Calculated properties

Calculations on V_S[0] (site 1 of 3) in a sheet of Hf2PtS3Se3 (27-atom supercell, referenced to the pure elements) with PET-MAD-S 1.6 (machine-learned potential) yield a formation energy of 2.04 eV.